First-principles data

MgInAlO4 (P4_122), T = 600 K | r²SCAN | lattice thermal conductivity κL in the a direction 8.4 W/mK | phonon thermal conductivity along b 8.4 W/mK | phonon thermal conductivity parallel to c 9.1 W/mK
WGe2 (I4/mmm), electrons | HSE06+SOC | thermopower S with 1e+18 carriers/cm³ at 600 K -13 μV K⁻¹ | thermopower S with 1e+19 carriers/cm³ at 600 K -13 μV K⁻¹ | thermopower S with 1e+20 carriers/cm³ at 600 K -16 μV K⁻¹ | thermopower S with 1e+21 carriers/cm³ at 600 K -34 μV K⁻¹